Computed values

HSE06 gives Na3YbCl6 (R3) a theoretical band-gap energy of 3.70 eV.
r2SCAN+rVV10 predicts that Cl8H2KRh (No. 2) has a theoretical band-gap energy of 0.17 eV.
r²SCAN predicts that Ca2Ga2Al5 (P4/mmm) has a theoretical band-gap energy of 0.00 eV.
r²SCAN predicts that Ca2Ni2Ge (C2/c) has a theoretical band-gap energy of 0.00 eV.
HSE06 predicts that Au2Sn (No. 62) has a theoretical band-gap energy of 0.00 eV.
HSE06 predicts that AsRbSe3 (No. 4) has a theoretical band-gap energy of 1.93 eV.
GW (G0W0@r2SCAN) gives Ca3MnN3 (Cmcm) a theoretical band-gap energy of 1.12 eV.
r²SCAN predicts that Cs2F5Tl (No. 12) has a theoretical band-gap energy of 3.85 eV.
r2SCAN+U+rVV10 gives Cl6Te2W (No. 14) a theoretical band-gap energy of 1.02 eV.
HSE06 gives C3MnN3Na (No. 148) a theoretical band-gap energy of 2.08 eV.
r2SCAN+U predicts that La2NaNpO6 (No. 14) has a theoretical band-gap energy of 1.92 eV.
HSE06 predicts that alpha-MnSe has a theoretical band-gap energy of 2.31 eV. Experiment gives it a band gap of 2.5 eV (NaCl type).
r²SCAN gives HgGaAlS4 (I-4) a theoretical band-gap energy of 2.39 eV.
HSE06 gives C6H4F2 (No. 14) a theoretical band-gap energy of 5.45 eV.
HSE06 predicts that F6KMn2Na (No. 8) has a theoretical band-gap energy of 5.03 eV.
HSE06 predicts that cubic O7P2Si (No. 205) has a theoretical band-gap energy of 7.94 eV.
HSE06 gives AgCrI4 (No. 12) a theoretical band-gap energy of 0.70 eV.
r²SCAN gives CuF8Na2Zn (No. 65) a theoretical band-gap energy of 0.00 eV.
HSE06 gives La2MgMnO6 (No. 12) a theoretical band-gap energy of 4.08 eV.
HSE06 predicts that Nd(NO3)(SO4)·3H2O (P21/m) (remark: 4f levels left out) has a theoretical band-gap energy of 5.28 eV.
HSE06 gives Ag3P6Si3Sn2 (No. 217) a theoretical band-gap energy of 0.51 eV.
HSE06 predicts that BrCs4HSe (No. 107) has a theoretical band-gap energy of 2.92 eV.
r²SCAN predicts that Be2O7Si2Sr (No. 31) has a theoretical band-gap energy of 6.35 eV.
HSE06 predicts that ZnAl2Te3Se (P1) has a theoretical band-gap energy of 2.45 eV.